Computed values

Calculations on TaV2Si2 in P4/mbm with r2SCAN (remark: doubtful: the average over energy may be far from the value at the Fermi level itself, and can even change the other way) yield a density of electronic states g(E) within roughly 0.2 eV on either side of the Fermi level of 0.698 states/eV per atom.

Calculations on TaW2N3 in P4/mmm with optB86b-vdW yield a density of electronic states g(E) within roughly 0.2 eV on either side of the Fermi level of 0.239 states/eV per atom.

With r2SCAN, we obtain for YPdAl5 in P4/mmm a density of electronic states g(E) within roughly 0.2 eV on either side of the Fermi level of 0.286 states/eV per atom.

Calculations on Mo5Nb3 in Cmmm with PBEsol yield a density of electronic states g(E) within roughly 0.2 eV on either side of the Fermi level of 0.552 states/eV per atom, a G_VRH of 97.08 GPa, a Hill-averaged Young's modulus of 257.0 GPa, a ν (Hill average) of 0.324, a longitudinal wave speed cL in a polycrystal of 6.162 km s⁻¹ and a shear sound speed (polycrystalline) of 3.147 km s⁻¹.

With LDA, we obtain for C15 V2Ta a density of electronic states g(E) within roughly 0.2 eV on either side of the Fermi level of 1.408 states/eV per atom.

With r2SCAN, we obtain for TiZr3 in P4/mmm (on the lattice of TiTa3) a density of electronic states g(E) within roughly 0.2 eV on either side of the Fermi level of 1.278 states/eV per atom, an average band velocity magnitude at EF of 4.002 10⁵ m/s, an unscreened plasma energy averaged over polarisation directions of 6.473 eV, a bare in-plane plasma frequency ωp,ab of 6.369 eV, a c-axis unscreened plasma energy of 6.677 eV and a directionally averaged resistivity–mean free path product of 6.050 10⁻¹⁶ Ω m².

With HSE06, we obtain for dimanganese nitride in P6_3/mmc (at 6 GPa) a density of electronic states g(E) within roughly 0.2 eV on either side of the Fermi level of 0.488 states/eV per atom.

Calculations on SnCd2LaGe in I4mm (on the lattice of LaAg2SnGe) with PBEsol yield a density of electronic states g(E) within roughly 0.2 eV on either side of the Fermi level of 0.408 states/eV per atom, an unscreened plasma energy averaged over polarisation directions of 5.161 eV, a bare in-plane plasma frequency ωp,ab of 4.139 eV, a c-axis unscreened plasma energy of 6.756 eV, a directionally averaged resistivity–mean free path product of 14.32 10⁻¹⁶ Ω m² and an ab-plane ρ × λ of 21.59 10⁻¹⁶ Ω m².

With HISS, we obtain for AuNi2Pt3 in P4/mmm a density of electronic states g(E) within roughly 0.2 eV on either side of the Fermi level of 0.305 states/eV per atom, a degree of spin polarisation around EF of -22.10 % and a maximum site-projected spin moment of 1.445 μ_B.

With r2SCAN, we obtain for LaPtAs in I41md (+1.5% biaxial strain in the (110) plane) a density of electronic states g(E) within roughly 0.2 eV on either side of the Fermi level of 0.417 states/eV per atom, a strain energy per atom of 5.564 meV atom⁻¹ and a mean in-plane stress (negative in compression) of 2.541 GPa.

With HSE06, we obtain for Ag2CdPt in P4mm a density of electronic states g(E) within roughly 0.2 eV on either side of the Fermi level of 0.241 states/eV per atom and an average band velocity magnitude at EF of 11.85 10⁵ m/s.

Calculations on HfInPd2 in P4/mmm (on the lattice of Pd2InAl) with HISS yield a density of electronic states g(E) within roughly 0.2 eV on either side of the Fermi level of 0.391 states/eV per atom and an average band velocity magnitude at EF of 6.666 10⁵ m/s.

With r2SCAN, we obtain for MgInZr2 in P4/mmm (on the lattice of Zr2InAl) a density of electronic states g(E) within roughly 0.2 eV on either side of the Fermi level of 0.793 states/eV per atom, an average band velocity magnitude at EF of 3.462 10⁵ m/s, an unscreened plasma energy averaged over polarisation directions of 4.181 eV, a bare in-plane plasma frequency ωp,ab of 4.719 eV, a c-axis unscreened plasma energy of 2.811 eV and a directionally averaged resistivity–mean free path product of 12.26 10⁻¹⁶ Ω m².

With HSE06+D3(BJ), we obtain for ReMoTiS6 in Cm (at 4.5 GPa) a density of electronic states g(E) within roughly 0.2 eV on either side of the Fermi level of 0.123 states/eV per atom.

Calculations on Sn2YMg in P4/mmm with r2SCAN-L yield a density of electronic states g(E) within roughly 0.2 eV on either side of the Fermi level of 0.464 states/eV per atom and an average band velocity magnitude at EF of 6.989 10⁵ m/s.

With AM05, we obtain for In3AuBa in I4mm a density of electronic states g(E) within roughly 0.2 eV on either side of the Fermi level of 0.386 states/eV per atom.